{"compound": "trigonal MoTiN2", "space_group": "P-3m1", "method": "DFT (PBEsol)", "elastic constant C33 [GPa]": 799.4, "elastic constant C44 [GPa]": 272.8, "Poisson's ratio (Hill average)": 0.221, "longitudinal speed of sound in a polycrystal [km/s]": 9.301, "transverse speed of sound in a polycrystal [km/s]": 5.567, "elastic Debye temperature [K]": 862.5}
{"compound": "hexagonal SnAgY", "space_group": "P-62m", "method": "DFT (PBEsol)", "elastic constant C33 [GPa]": 132.8, "elastic constant C44 [GPa]": 59.47, "Poisson's ratio (Hill average)": 0.271, "longitudinal speed of sound in a polycrystal [km/s]": 4.337, "transverse speed of sound in a polycrystal [km/s]": 2.431, "elastic Debye temperature [K]": 284.5}